First-principles data

a C dangling bond (backed by three Si) with added SH near the interface of SiO2 on the polar faces of 4H-SiC, 1.0 Å into the 4H-SiC from interface 2, the C face, (000-1), of 4H-SiC against SiO2 | HISS (remark: one site in one model; the site was built around H, so may be tight; a lower structure may be missing; its depth differs with its charge; not checked against measurements) | binding energy of SH at the defect relative to a free SH radical (positive if bound), same charge 0 before and after: 0.91 eV | binding energy (positive if bound) relative to a free SH radical (Fermi level at mid-gap of 4H-SiC): 0.91 eV | binding energy (positive if bound) relative to a free SH radical (Fermi level at the CBM of 4H-SiC): -0.57 eV